Relaxed structures from a DFT study of C on As's site at the Al core of the 30° Shockley partial in AlAs (F-43m)

They can include metastable forms and reference structures, such as a clean host or a free molecule. Learned potentials proposed many of the starting structures, and made any amorphous part.

The defect in the dipole's cell (Al288As287C, net moment 1 μB), relaxed in r2SCAN:
576
Lattice="21.4726 -19.6914 0.9582 20.3661 19.6914 -0.876 0 0 16.0645" pbc="T T T"
As 12.512 9.419 -0.377
Al 14.848 10.232 -0.257
Al 28.782 10.236 -0.312
As 17.219 6.144 -0.205
As 24.197 6.136 -0.169
Al 19.543 6.955 -0.171
Al 26.509 6.955 -0.221
As 19.518 9.414 -0.189
As 26.473 9.408 -0.232
Al 21.84 10.229 -0.182
As 14.873 12.702 -0.235
Al 17.209 13.514 -0.159
Al 24.16 13.51 -0.178
As 21.96 2.859 -0.086
Al 17.282 3.685 -0.136
Al 24.269 3.681 -0.109
As 21.842 12.689 -0.15
As 17.266 15.978 -0.073
As 24.19 15.968 -0.102
Al 15.192 0.405 0.038
Al 22.084 0.404 0.043
Al 31.318 3.687 -0.039
Al 19.605 16.808 -0.047
As 12.933 -0.438 0.093
Al 26.927 -2.857 0.238
Al 12.981 -2.896 0.27
As 29.341 -6.949 0.386
As 31.678 -3.591 0.371
Al 10.742 -6.256 0.465
Al 31.666 -6.089 0.479
As 10.739 -3.846 0.473
As 8.41 -7.014 0.595
Al 6.134 -2.878 0.719
Al 34.009 -2.804 0.786
As 6.206 -0.411 0.878
Al 3.951 0.428 0.952
As 41.25 -0.419 1.065
As 34.203 -0.311 1.121
Al 38.957 0.425 1.12
As 4.23 2.882 1.204
Al 6.598 3.672 1.276
As 6.652 6.141 1.373
Al 34.182 3.672 1.473
As 34.547 6.129 1.496
Al 9 6.925 1.55
Al 32.265 1.109 1.552
C 32.276 3.042 1.607
Al 11.345 10.26 1.609
As 11.43 2.81 1.663
As 13.705 6.135 1.708
Al 29.985 7 1.658
As 29.949 9.443 1.679
Al 13.75 3.668 1.782
Al 27.725 3.691 1.829
As 20.711 6.136 1.845
As 27.679 6.15 1.775
Al 16.035 6.953 1.789
Al 23.028 6.951 1.836
As 16.021 9.418 1.763
As 22.996 9.407 1.823
Al 18.351 10.23 1.817
Al 25.312 10.223 1.783
As 18.365 12.693 1.849
As 25.303 12.676 1.815
As 18.464 2.864 1.893
As 25.43 2.862 1.906
Al 20.781 3.679 1.908
Al 20.692 13.512 1.868
Al 23.067 16.807 1.93
As 9.535 -0.598 2.003
Al 25.582 0.412 2.032
As 20.741 15.973 1.951
As 16.306 -0.413 2.09
As 23.279 -0.419 2.054
As 30.314 -0.29 2.054
Al 11.712 0.377 2.059
Al 18.607 0.41 2.051
As 18.739 -16.809 2.196
Al 21.063 -15.982 2.162
As 21.14 -13.521 2.242
Al 21.138 -6.151 2.25
As 21.088 -3.692 2.182
Al 16.429 -2.869 2.204
Al 23.404 -2.875 2.19
Al 16.489 -12.726 2.295
Al 23.467 -12.702 2.253
As 16.516 -10.262 2.324
As 23.497 -10.237 2.281
Al 18.831 -9.433 2.281
Al 25.827 -9.42 2.327
As 18.821 -6.972 2.264
As 25.834 -6.948 2.3
Al 14.179 -6.154 2.342
As 14.131 -3.698 2.29
As 28.155 -3.634 2.283
Al 30.493 -2.778 2.332
Al 28.164 -6.117 2.37
As 30.494 -10.28 2.468
Al 11.898 -9.441 2.456
As 11.881 -6.997 2.486
As 32.835 -6.944 2.515
Al 9.556 -2.962 2.45
Al 7.247 -6.203 2.617
Al 35.174 -6.143 2.711
As 7.254 -3.76 2.685
As 35.213 -3.662 2.784
Al 37.576 -2.876 2.893
Al 7.513 0.397 2.857
As 2.836 -0.419 2.965
Al 0.546 0.42 3.02
As 37.738 -0.412 3.094
Al 35.467 0.484 3.142
As 7.796 2.834 3.287
Al 31.308 3.669 3.267
As 35.577 2.925 3.374
Al 33.431 6.992 3.505
Al 10.173 3.58 3.6
As 10.177 6.072 3.59
As 31.149 6.123 3.609
As 12.511 9.416 3.64
Al 12.507 6.934 3.692
Al 28.788 10.239 3.698
As 14.948 2.853 3.829
As 28.973 2.924 3.796
As 17.213 6.136 3.812
As 24.198 6.139 3.842
Al 19.539 6.95 3.847
Al 26.508 6.962 3.779
As 19.516 9.41 3.828
As 26.476 9.415 3.781
Al 14.843 10.24 3.756
Al 21.839 10.227 3.835
As 14.86 12.715 3.774
Al 24.166 13.509 3.839
As 21.958 2.86 3.926
Al 17.275 3.675 3.883
Al 24.262 3.684 3.903
As 21.846 12.688 3.867
Al 17.2 13.515 3.854
As 17.248 15.979 3.939
As 24.208 15.972 3.917
Al 22.1 0.406 4.042
Al 29.013 0.494 3.991
Al 19.586 16.807 3.967
As 19.803 -0.417 4.053
As 26.748 -0.41 4.067
Al 15.097 0.401 4.077
As 22.207 -16.809 4.164
Al 17.552 -15.975 4.19
Al 24.546 -15.986 4.175
As 17.611 -3.697 4.205
As 24.596 -3.687 4.218
Al 19.915 -2.873 4.178
As 12.778 -0.43 4.172
As 17.655 -13.521 4.289
As 24.622 -13.524 4.263
Al 19.976 -12.703 4.253
Al 26.959 -12.715 4.328
As 19.999 -10.242 4.285
As 26.992 -10.245 4.348
Al 15.373 -9.432 4.34
Al 22.322 -9.424 4.284
As 15.355 -6.978 4.33
As 22.314 -6.963 4.265
Al 17.661 -6.152 4.272
Al 24.638 -6.149 4.292
Al 12.958 -2.882 4.296
Al 26.919 -2.864 4.256
As 13.069 -10.261 4.43
As 29.34 -6.951 4.404
As 31.693 -3.606 4.408
Al 29.327 -9.434 4.451
Al 10.704 -6.163 4.494
Al 31.668 -6.104 4.496
As 10.66 -3.695 4.514
As 8.404 -7.005 4.61
Al 6.167 -2.902 4.731
Al 34.052 -2.881 4.815
As 6.358 -0.434 4.876
Al 4.049 0.414 4.963
As 34.307 -0.421 5.143
As 41.181 -0.417 5.075
Al 38.886 0.426 5.133
As 4.246 2.874 5.216
Al 6.602 3.678 5.281
As 6.654 6.144 5.384
As 32.237 3.05 5.54
Al 34.573 3.755 5.467
As 34.581 6.2 5.513
Al 32.252 0.679 5.65
Al 8.999 6.928 5.561
Al 29.982 6.95 5.633
Al 11.343 10.257 5.626
As 11.392 2.782 5.697
As 13.693 6.116 5.727
As 29.956 9.404 5.671
Al 13.737 3.645 5.805
Al 27.753 3.707 5.803
As 27.671 6.152 5.78
Al 16.027 6.944 5.804
As 16.015 9.412 5.774
As 22.996 9.404 5.84
Al 18.347 10.225 5.831
Al 25.312 10.215 5.8
As 25.299 12.668 5.836
As 18.473 2.863 5.907
As 25.45 2.867 5.902
Al 20.788 3.679 5.925
As 20.715 6.135 5.861
Al 23.032 6.949 5.851
As 18.361 12.689 5.859
Al 20.689 13.509 5.88
Al 23.057 16.808 5.937
Al 18.636 0.409 6.042
Al 25.547 0.415 6.047
As 20.734 15.971 5.957
As 16.346 -0.424 6.054
As 23.255 -0.42 6.068
As 30.17 -0.411 6.057
As 18.696 -16.806 6.191
Al 21.034 -15.984 6.17
As 21.087 -3.691 6.2
Al 16.445 -2.88 6.206
Al 23.401 -2.875 6.206
Al 11.653 0.371 6.236
As 21.126 -13.525 6.255
Al 16.524 -12.686 6.315
Al 23.454 -12.705 6.268
As 16.531 -10.234 6.344
As 23.486 -10.243 6.296
Al 18.845 -9.42 6.299
Al 25.816 -9.432 6.345
As 18.826 -6.963 6.283
As 25.815 -6.966 6.317
Al 14.191 -6.177 6.343
Al 21.141 -6.148 6.267
As 14.151 -3.722 6.277
As 28.113 -3.68 6.303
Al 11.902 -9.471 6.441
As 11.894 -7.031 6.444
Al 28.144 -6.15 6.391
Al 30.446 -2.864 6.368
As 30.493 -10.281 6.483
As 32.834 -6.951 6.537
Al 7.246 -6.224 6.641
Al 9.545 -3.021 6.624
Al 35.174 -6.156 6.743
As 7.235 -3.779 6.727
As 35.216 -3.685 6.84
Al 37.574 -2.883 6.919
As 2.826 -0.415 6.932
Al 0.535 0.422 6.996
Al 7.353 0.426 6.979
As 37.721 -0.419 7.132
As 9.536 -0.613 7.244
Al 35.435 0.451 7.254
As 7.77 2.852 7.31
As 35.644 2.897 7.467
Al 33.437 7.003 7.547
Al 10.163 3.596 7.631
As 10.169 6.081 7.607
Al 31.102 3.782 7.65
As 31.118 6.216 7.659
Al 12.504 6.935 7.709
As 12.51 9.414 7.657
Al 28.791 10.205 7.702
As 14.973 2.857 7.842
As 28.85 2.887 7.84
As 17.22 6.144 7.827
Al 26.511 6.948 7.805
As 19.516 9.412 7.844
As 26.476 9.4 7.797
Al 14.846 10.229 7.773
As 14.87 12.698 7.794
As 21.97 2.859 7.942
Al 17.293 3.686 7.896
Al 24.282 3.678 7.917
As 24.201 6.132 7.859
Al 19.546 6.952 7.862
Al 21.839 10.224 7.852
As 21.836 12.683 7.883
Al 17.206 13.509 7.87
Al 24.154 13.499 7.856
As 24.169 15.957 7.931
Al 28.964 0.447 8.026
As 17.263 15.971 7.954
Al 19.598 16.806 7.982
As 12.994 -0.466 8.13
As 19.787 -0.414 8.078
As 26.695 -0.423 8.069
Al 15.241 0.41 8.062
Al 22.09 0.404 8.068
As 22.197 -16.809 8.165
Al 17.595 -15.98 8.239
Al 24.54 -15.987 8.182
As 17.605 -3.691 8.226
As 24.579 -3.697 8.235
Al 19.911 -2.87 8.196
As 17.662 -13.521 8.311
As 24.617 -13.526 8.273
Al 19.979 -12.702 8.275
Al 26.957 -12.724 8.345
As 20.001 -10.243 8.304
Al 22.321 -9.428 8.303
As 22.309 -6.968 8.283
Al 24.63 -6.156 8.311
Al 17.659 -6.148 8.291
Al 13.02 -2.93 8.301
Al 26.897 -2.874 8.278
As 26.989 -10.254 8.365
Al 15.37 -9.424 8.363
As 15.349 -6.971 8.353
As 29.335 -6.961 8.423
As 31.689 -3.617 8.433
As 13.059 -10.242 8.451
Al 29.324 -9.441 8.469
Al 10.754 -6.315 8.491
Al 31.665 -6.106 8.517
As 10.783 -3.904 8.497
As 8.415 -7.041 8.619
Al 6.11 -2.907 8.75
Al 34.041 -2.821 8.849
As 6.143 -0.434 8.907
Al 3.901 0.438 8.992
As 41.23 -0.42 9.082
Al 38.938 0.418 9.136
As 34.173 -0.366 9.207
As 4.219 2.884 9.237
Al 6.591 3.674 9.314
As 6.647 6.14 9.409
Al 34.532 3.761 9.511
As 34.585 6.203 9.542
Al 8.995 6.926 9.585
Al 11.342 10.256 9.644
As 11.441 2.815 9.69
As 32.223 3.034 9.664
As 13.707 6.137 9.74
Al 29.965 6.998 9.699
As 29.95 9.439 9.709
As 9.596 -0.622 9.795
Al 13.766 3.673 9.814
As 27.671 6.144 9.812
Al 16.039 6.955 9.821
As 16.02 9.419 9.795
Al 18.351 10.23 9.85
Al 25.32 10.217 9.817
As 25.307 12.672 9.846
As 18.48 2.866 9.926
As 25.434 2.859 9.943
Al 20.8 3.679 9.944
Al 27.731 3.691 9.885
As 20.72 6.136 9.878
Al 23.039 6.947 9.871
As 23.003 9.404 9.855
As 18.362 12.692 9.881
Al 20.688 13.51 9.901
As 30.081 -0.433 10.011
As 20.731 15.971 9.982
Al 23.054 16.804 9.965
As 16.338 -0.415 10.115
As 23.257 -0.422 10.092
Al 11.794 0.393 10.061
Al 18.634 0.412 10.084
Al 25.554 0.405 10.079
As 18.736 -16.814 10.227
Al 21.057 -15.985 10.194
As 21.082 -3.691 10.217
Al 16.45 -2.872 10.235
Al 23.396 -2.877 10.226
As 21.132 -13.525 10.274
Al 16.527 -12.685 10.336
Al 23.458 -12.709 10.287
As 23.486 -10.248 10.315
Al 18.845 -9.419 10.316
As 18.825 -6.963 10.3
As 25.807 -6.975 10.334
Al 21.139 -6.149 10.285
As 14.156 -3.713 10.324
As 28.093 -3.697 10.319
As 16.532 -10.232 10.361
Al 25.814 -9.437 10.362
Al 14.191 -6.169 10.373
Al 28.134 -6.158 10.407
Al 9.576 -3.026 10.43
Al 30.411 -2.843 10.363
Al 32.203 0.693 10.353
As 30.491 -10.283 10.502
Al 11.906 -9.463 10.49
As 11.896 -7.022 10.515
As 32.836 -6.952 10.554
Al 7.258 -6.221 10.646
As 7.261 -3.768 10.706
Al 35.179 -6.16 10.752
As 35.234 -3.695 10.833
Al 7.496 0.396 10.803
Al 37.589 -2.884 10.929
As 2.805 -0.422 10.996
Al 0.522 0.423 11.046
As 37.796 -0.428 11.126
Al 35.504 0.39 11.206
As 7.817 2.816 11.306
As 35.648 2.861 11.472
Al 10.193 3.588 11.638
As 10.179 6.076 11.619
Al 33.439 7.001 11.579
As 31.116 6.242 11.704
Al 12.51 6.937 11.726
As 12.512 9.417 11.675
Al 28.796 10.229 11.743
Al 31.158 3.812 11.768
As 17.219 6.14 11.843
Al 26.517 6.957 11.83
As 26.482 9.411 11.818
Al 14.845 10.237 11.793
As 14.864 12.707 11.817
As 14.96 2.86 11.86
As 28.902 2.859 11.882
Al 17.287 3.679 11.913
As 24.206 6.135 11.882
Al 19.545 6.952 11.878
As 19.52 9.413 11.859
Al 21.843 10.229 11.866
As 21.849 12.69 11.897
Al 17.202 13.513 11.892
Al 24.17 13.511 11.87
As 24.214 15.973 11.942
As 21.976 2.862 11.969
Al 24.288 3.679 11.956
As 17.253 15.974 11.981
Al 19.588 16.807 12.005
As 19.808 -0.413 12.1
As 26.704 -0.424 12.111
Al 15.121 0.407 12.088
Al 22.108 0.407 12.094
Al 29.001 0.39 12.059
As 22.196 -16.808 12.2
Al 24.538 -15.987 12.214
As 17.613 -3.691 12.247
Al 19.918 -2.869 12.218
As 12.811 -0.433 12.16
Al 17.586 -15.988 12.255
As 17.663 -13.526 12.328
As 24.618 -13.525 12.297
Al 19.979 -12.704 12.292
As 20 -10.243 12.321
Al 22.32 -9.427 12.32
As 22.307 -6.967 12.301
Al 24.629 -6.157 12.328
Al 17.664 -6.147 12.31
As 24.576 -3.698 12.254
Al 12.968 -2.89 12.314
Al 26.893 -2.873 12.293
Al 26.957 -12.718 12.367
As 26.992 -10.248 12.382
Al 15.377 -9.422 12.382
As 15.358 -6.97 12.373
As 29.342 -6.953 12.435
As 31.702 -3.591 12.425
As 13.073 -10.251 12.476
Al 29.327 -9.434 12.487
Al 10.71 -6.169 12.506
Al 31.668 -6.085 12.525
As 10.671 -3.702 12.507
As 8.409 -7.01 12.645
Al 6.174 -2.895 12.76
Al 34.08 -2.849 12.844
As 6.374 -0.428 12.858
Al 4.057 0.411 12.969
Al 32.293 0.707 12.96
As 41.204 -0.42 13.117
As 34.421 -0.44 13.249
Al 38.916 0.424 13.172
As 4.253 2.87 13.244
Al 6.615 3.66 13.316
As 6.66 6.132 13.413
Al 34.556 3.749 13.519
As 34.591 6.2 13.565
Al 9.003 6.926 13.597
As 11.417 2.807 13.718
As 29.953 9.426 13.743
Al 11.343 10.264 13.658
As 32.271 3.01 13.797
Al 13.748 3.661 13.837
As 13.703 6.129 13.759
As 27.677 6.145 13.833
Al 16.034 6.951 13.836
Al 29.98 6.975 13.752
As 16.021 9.417 13.81
Al 25.315 10.221 13.834
As 18.472 2.865 13.941
Al 27.784 3.693 13.903
As 20.717 6.137 13.893
Al 23.034 6.951 13.886
As 22.999 9.407 13.871
Al 18.352 10.23 13.864
As 18.367 12.692 13.895
As 25.304 12.674 13.866
Al 20.694 13.513 13.913
As 25.47 2.866 13.974
Al 20.788 3.679 13.958
As 20.744 15.975 13.992
Al 23.071 16.811 13.97
As 16.326 -0.415 14.094
As 23.27 -0.416 14.125
As 30.301 -0.349 14.061
Al 18.622 0.41 14.081
Al 25.571 0.411 14.11
Al 21.037 -15.984 14.22
As 21.087 -3.687 14.241
Al 16.433 -2.871 14.241
Al 23.402 -2.872 14.247
Al 11.648 0.382 14.179
As 18.706 -16.808 14.264
As 21.13 -13.524 14.293
Al 23.457 -12.703 14.305
As 23.489 -10.241 14.331
Al 18.846 -9.416 14.335
As 18.826 -6.959 14.321
As 25.82 -6.962 14.349
Al 21.141 -6.145 14.304
As 14.136 -3.705 14.318
As 28.124 -3.67 14.324
Al 16.526 -12.682 14.351
As 16.535 -10.229 14.382
Al 25.819 -9.428 14.379
Al 14.183 -6.16 14.38
Al 28.149 -6.137 14.417
Al 30.442 -2.789 14.354
As 30.495 -10.281 14.517
Al 11.897 -9.447 14.485
As 11.883 -7.003 14.483
As 32.834 -6.941 14.567
Al 9.555 -2.968 14.604
Al 7.249 -6.205 14.674
Al 35.175 -6.152 14.781
As 7.249 -3.762 14.752
As 35.22 -3.681 14.876
Al 37.577 -2.874 14.956
As 9.59 -0.588 14.971
As 2.854 -0.414 14.96
Al 0.559 0.421 15.036
Al 7.425 0.409 14.973
As 37.782 -0.417 15.182
Al 35.516 0.482 15.247
As 7.784 2.845 15.341
As 35.591 2.917 15.555
As 10.175 6.078 15.638
Al 33.425 7.014 15.593
Al 10.171 3.587 15.66
As 31.145 6.146 15.735
Al 12.506 6.938 15.741
As 14.965 2.858 15.875
As 28.968 2.915 15.928
Al 29.082 0.475 16.037
As 19.776 -0.412 16.117
As 26.791 -0.404 16.119
As 22.213 -16.809 16.205
Al 24.554 -15.989 16.216
Al 19.903 -2.868 16.233
Al 17.551 -15.979 16.297
As 17.662 -13.523 16.345
As 24.625 -13.526 16.305
Al 19.979 -12.702 16.31
As 20.004 -10.242 16.337
Al 22.325 -9.422 16.337
As 22.319 -6.961 16.317
Al 17.652 -6.143 16.326
Al 24.642 -6.144 16.343
As 17.594 -3.686 16.262
As 24.603 -3.683 16.27
Al 26.965 -12.724 16.374
As 26.995 -10.251 16.395
Al 15.365 -9.418 16.397
As 15.341 -6.963 16.389
As 13.055 -10.228 16.487
Al 29.329 -9.433 16.502
